Computed values

According to r2SCAN+rVV10, the band of the bend of OH bonded to Si (mixed with the skeletal bend at CH bonded to two C and Hf; Si-O stretch of OH bonded to Si; the lower in wavenumber of 2 such; one mode per cell) at the reacting site after the step O-H* + Hf(MeCp)2Me(OMe) → O-Hf(MeCp)2(OMe)* + CH4 on (101) surface of α-cristobalite SiO<sub>2</sub> with 4.9 Q³ silanols/nm² (A<sub>cell</sub> = 1.6 nm²) (remark: not checked against measurements; the product may have lower forms) has an out-of-plane IR intensity per cell of 24 km/mol.
At the DFT (PBEsol) level, the band of the bend of SiH bonded to two Cl and Ge (the higher in wavenumber of 2 such; one mode per cell) at the reacting site after the step SiH2Cl2(g) → SiHCl2* + H* (at two bonded surface atoms (bare Ge and bare Ge)) on otherwise H-passivated (110) surface of Si (A<sub>cell</sub> = 1.3 nm²) (remark: not checked against measurements; the product may have lower forms) shows an out-of-plane IR intensity per cell of 0.0 km/mol.